First-principles data

manganese phosphide MnP4 in Cc, (110) facet, outermost layer P, subsurface P and MnP, from the bulk band edges by DFT (r2SCAN) → electron affinity (EA) 4.34 eV
1:2 ordered perovskite Ba3MgNb2O9, (01-12) facet, outermost layer half a plane of O, subsurface BaNbO, from the bulk band edges by DFT (r2SCAN) → electron affinity (EA) 2.40 eV